Simulation summary

compound	system	method	remark	result
α-quartz SiO2(0001) with 9.7 geminal silanols per nm²	ordered monolayer of the silanetriol C12H12O3Si (O-H* + R-Si(OH)3 → O-Si(OH)2R* + H2O, R = biphenyl-4-yl), 4.87 molecules per nm², 2 per cell	r2SCAN+rVV10 on rev-vdW-DF2 geometries	this kind of calculation missed its lab check; such changes were mostly too negative; the silanes aren't cross-linked; includes a rearrangement of the surface	ΔΦ (vacuum level shift, no band bending) -1.70 eV
pristine (100) face of TiN	ordered monolayer of the phosphonic acid C2H7O3P (R-PO(OH)2 → RPO3H* + ½ H2, R = ethyl), 4.48 molecules/nm², 2 per cell	r2SCAN+rVV10 on rev-vdW-DF2 geometries	this kind of calculation missed its lab check; such changes were mostly too negative	work function difference (coated minus uncoated) 0.55 eV
bare Co(0001)	ordered monolayer of the phosphonic acid C6H7O3P (R-PO(OH)2 → RPO3* + H2, R = phenyl), 3.81 molecules per nm², 2 per cell	r2SCAN+rVV10 on rev-vdW-DF2 geometries	this kind of calculation missed its lab check; such changes were mostly too negative	work function difference (coated minus uncoated) -1.41 eV
(110) face of bare molybdenum	ordered monolayer of the thiol C6H6S (R-SH → RS* + ½ H2, R = phenyl), 4.09 molecules/nm², 2 per cell	rev-vdW-DF2	this kind of calculation missed its lab check; such changes were mostly too negative	work function difference (coated minus uncoated) -1.73 eV
(110) face of bare tantalum	ordered monolayer of the carboxylic acid C5H10O2 (R-COOH → RCOO* + ½ H2, R = butyl), 4.35 molecules/nm², 1 per cell	rev-vdW-DF2	this kind of calculation missed its lab check; such changes were mostly too negative; a carboxylate has bent over, and binds through its carbon too	work function difference (coated minus uncoated) -1.62 eV
bare wurtzite ZnO(10-10)	ordered monolayer of the phosphonic acid C7H9O3P (R-PO(OH)2 → RPO3H* + H*, R = benzyl, H* on a surface anion), 2.98 molecules/nm², 1 per cell	r2SCAN+rVV10 on rev-vdW-DF2 geometries	this kind of calculation missed its lab check; such changes were mostly too negative	ΔΦ (vacuum level shift, no band bending) -0.24 eV
clean (001) surface of monoclinic HfO₂	ordered monolayer of the phosphonic acid C11H25O3P (R-PO(OH)2 → RPO3H* + H*, R = undecyl, H* on a surface anion), 3.79 molecules/nm², 1 per cell	optB88-vdW on rev-vdW-DF2 geometries	this kind of calculation missed its lab check; such changes were mostly too negative; includes a rearrangement of the surface	ΔΦ (vacuum level shift, no band bending) -1.50 eV
bare W(110)	ordered monolayer of the phosphonic acid C10H6F17O3P (R-PO(OH)2 → RPO3* + H2, R = 1H,1H,2H,2H-perfluorodecyl), 3.54 molecules per nm², 1 per cell	BEEF-vdW on rev-vdW-DF2 geometries	this kind of calculation missed its lab check; such changes were mostly too negative	work function difference (coated minus uncoated) 0.43 eV
(111) face of bare copper	ordered monolayer of the amine C18H39N (R-NH2 → RNH2*, R = octadecyl), 3.64 molecules/nm², 1 per cell	optB88-vdW on rev-vdW-DF2 geometries	this kind of calculation missed its lab check; such changes were mostly too negative; noisy by about 0.05 eV	work function difference (coated minus uncoated) -2.33 eV
bare α-Al2O3(0001)	ordered monolayer of the phosphonic acid C11H25O3P (R-PO(OH)2 → RPO3H* + H*, R = undecyl, H* on a surface anion), 3.41 molecules per nm², 2 per cell	r2SCAN+rVV10 on rev-vdW-DF2 geometries	this kind of calculation missed its lab check; such changes were mostly too negative; protons moved, so the layer isn't quite the equation's product; includes a rearrangement of the surface	ΔΦ (vacuum level shift, no band bending) 0.15 eV
(111) face of bare gold	ordered monolayer of the phosphonic acid C12H27O3P (R-PO(OH)2 → RPO3H* + ½ H2, R = dodecyl), 3.92 molecules/nm², 2 per cell	BEEF-vdW on rev-vdW-DF2 geometries	this kind of calculation missed its lab check; such changes were mostly too negative; without the herringbone reconstruction	work function difference (coated minus uncoated) -0.87 eV
bare anatase TiO2(101)	ordered monolayer of the thiol C11H24S (R-SH → RS* + H*, R = undecyl, H* on a surface anion), 2.58 molecules per nm², 1 per cell	BEEF-vdW on rev-vdW-DF2 geometries	this kind of calculation missed its lab check; such changes were mostly too negative; protons moved, so the layer isn't quite the equation's product	ΔΦ (vacuum level shift, no band bending) -1.31 eV
bare Cu2O(111)	ordered monolayer of the carboxylic acid C13H23F3O2 (R-COOH → RCOO* + H*, R = 12,12,12-trifluorododecyl, H* on a surface anion), 3.23 molecules per nm², 1 per cell	optB88-vdW on rev-vdW-DF2 geometries	this kind of calculation missed its lab check; such changes were mostly too negative; a non-stoichiometric surface may be more stable; protons moved, so the layer isn't quite the equation's product; includes a rearrangement of the surface	ΔΦ (vacuum level shift, no band bending) -0.53 eV
H–Si(111) (one H on each surface Si)	ordered monolayer of the alkene C6H12 (Si-H* + R-CH=CH2 → Si-CH2CH2R*, R = butyl), 3.13 molecules/nm², 2 per cell	BEEF-vdW on rev-vdW-DF2 geometries	this kind of calculation missed its lab check; such changes were mostly too negative	ΔΦ (vacuum level shift, no band bending) -0.60 eV
(111) face of bare silver	ordered monolayer of the phosphonic acid C4H11O3P (R-PO(OH)2 → RPO3H* + ½ H2, R = butyl), 3.47 molecules/nm², 1 per cell	BEEF-vdW on rev-vdW-DF2 geometries	this kind of calculation missed its lab check; such changes were mostly too negative	work function difference (coated minus uncoated) -0.42 eV
(111) face of bare platinum	ordered monolayer of the thiol C6H6S (R-SH → RS* + ½ H2, R = phenyl), 5 molecules/nm², 2 per cell	r2SCAN+rVV10 on rev-vdW-DF2 geometries	this kind of calculation missed its lab check; such changes were mostly too negative	work function difference (coated minus uncoated) -2.46 eV